DFT results

chalcopyrite SnMgP2
functional: r2SCAN
mean atomic volume: 24.9 A^3/atom

Zn3Hf (Pm-3m)
functional: r2SCAN-L
mean density of states in a window of roughly ±0.2 eV centred on E_F: 0.602 states/eV per atom
mean Fermi speed: 4.952 10⁵ m/s

ScHfNi2 (Cmmm)
functional: PET-OMat-S (machine-learned potential)
mean atomic volume: 15.9 A^3/atom

Rh2CaO6 (P-31m)
functional: HSE12s
computed E_g: 0.00 eV

PdPtRhNb (I-4m2)
functional: r2SCAN
theoretical density: 13.62 g/cm^3
average nearest-neighbor distance: 2.771 Å
lattice constant a: 3.946 Å
c-axis length: 7.785 Å
average distance from the Pd site to its 12 nearest neighbors: 2.778 Å

GaB2P2Sb (P3m1)
functional: SCAN
CBM effective mass: 0.33 mₑ

Sn2CuAuPd (P3m1)
functional: r2SCAN
theoretical density: 10.45 g/cm^3
average nearest-neighbor distance: 2.634 Å
lattice constant a: 4.534 Å
c-axis length: 5.395 Å
average distance from the Cu site to its 11 nearest neighbors: 2.862 Å

AlCuO2 (R-3m)
functional: GAM
ΔE_f: -1.39 eV per atom